First-principles data

Task: estimate the GLLB-SC result for Ge3HfO8 [Immm].
Answer: hole mass (harmonic mean over directions) 1.942 m_e

Task: estimate the GGA-PBEsol result for ordered Sc0.75In0.25N [R-3m] (-3% biaxial strain in the (0001) plane).
Answer: hole mass (harmonic mean over directions) 0.387 m_e and mean in-plane stress, positive in tension -15.71 GPa

Task: estimate the WC result for Nb1 O6 Pb2 Sc1 [Amm2] (-1.5% biaxial strain in the (001) plane).
Answer: hole mass (harmonic mean over directions) 0.566 m_e

Q: What does GGA-PBE give for As2 B1 Ga1 [P-4m2] (at 4 GPa)?
A: The hole mass (harmonic mean over directions) is 0.163 m_e.

Task: estimate the LDA result for ordered In0.5Sc0.25Al0.25N [Pm] (on the lattice of In2GaAlN4) (remark: doubtful).
Answer: hole mass (harmonic mean over directions) 0.487 m_e

Task: estimate the GGA-PBE result for Ga4B3P7 [Cm] (+1.5% uniaxial strain along [001]).
Answer: hole mass (harmonic mean over directions) 0.273 m_e, energy relative to the unstrained cell 2.465 meV/atom and uniaxial stress, positive in tension 3.224 GPa

Q: What does mBJ give for HfGeSi2O8 [Pmmm]?
A: The hole mass (harmonic mean over directions) is 2.362 m_e.

Task: estimate the LDA (VWN) result for ordered PbS0.25Se0.5Te0.25 [C2/m] (+1% uniaxial strain along [010]) (remark: doubtful: the gap is so narrow that the bands may be inverted).
Answer: hole mass (harmonic mean over directions) 0.109 m_e

Q: What does GLLB-SC give for As1 Ga3 P2 [Cc]?
A: The hole mass (harmonic mean over directions) is 0.207 m_e.

Q: What does GGA-PBEsol give for Bi2 Ca2 O1 Sr2 [Imm2]?
A: The hole mass (harmonic mean over directions) is 0.183 m_e, the shear modulus (Hill average) is 25.55 GPa and the Young's modulus (Hill average) is 63.00 GPa.

Q: What does LAK give for La3Ti2N3O4 [I-4m2] (+2% uniaxial strain along [110])?
A: The hole mass (harmonic mean over directions) is 0.621 m_e.

Q: What does vdW-DF-cx give for ordered MgSn0.5Si0.5N2 [I-4] (-2% biaxial strain in the (001) plane)?
A: The hole mass (harmonic mean over directions) is 1.181 m_e.

Task: estimate the GLLB-SC result for Si2GeO6 [C222] (at 10 GPa) (remark: doubtful).
Answer: hole mass (harmonic mean over directions) 3.017 m_e

Q: What does GGA-PBE give for Cd4SSe2Te [Cm] (-3% uniaxial strain along [010], other dimensions held)?
A: The hole mass (harmonic mean over directions) is 0.150 m_e and the uniaxial stress, positive in tension is -2.209 GPa.

Task: estimate the rSCAN result for CsPbI3 [I4/mcm].
Answer: hole mass (harmonic mean over directions) 0.206 m_e

Task: estimate the AM05 result for ordered Ga0.2Al0.8As [I-4].
Answer: hole mass (harmonic mean over directions) 0.195 m_e

Q: What does r²SCAN+rVV10 give for Al1 B1 Ga1 N3 [Cmcm]?
A: The hole mass (harmonic mean over directions) is 0.924 m_e.

Task: estimate the GGA-PBEsol result for Ge2 Hf1 O8 Sn1 [Cmm2] (+2.4% biaxial strain in the (010) plane).
Answer: hole mass (harmonic mean over directions) 1.671 m_e, energy relative to the unstrained cell 20.68 meV/atom and mean in-plane stress, positive in tension 12.47 GPa

Q: What does r²SCAN give for AlH3 [R-3c] (+1% uniaxial strain along [0001]) (remark: doubtful)?
A: The hole mass (harmonic mean over directions) is 2.424 m_e.

Q: What does GFN1-xTB (tight binding) give for alpha-Si3N4 [P31c] (-1.5% biaxial strain in the (11-20) plane, other dimensions held) (remark: doubtful)?
A: The hole mass (harmonic mean over directions) is 2.381 m_e.

Q: What does GGA-PBEsol give for SnSiC2 [P3m1] (-2% uniaxial strain along [0001])?
A: The hole mass (harmonic mean over directions) is 0.480 m_e, the energy relative to the unstrained cell is 6.833 meV/atom and the uniaxial stress, positive in tension is -8.147 GPa.

Q: What does GGA-PBE give for Sr2LaRuO6 [R-3] (+3% biaxial strain in the (11-20) plane, other dimensions held) (remark: doubtful)?
A: The hole mass (harmonic mean over directions) is 3.295 m_e.

Task: estimate the optB88-vdW result for ordered GeS0.75Se1.25 [C2] (-2% biaxial strain in the (001) plane) (remark: doubtful).
Answer: hole mass (harmonic mean over directions) 1.413 m_e

Task: estimate the GGA-PBE result for ordered Ta0.5Nb0.5VO5 [Pm] (remark: doubtful).
Answer: hole mass (harmonic mean over directions) 3.840 m_e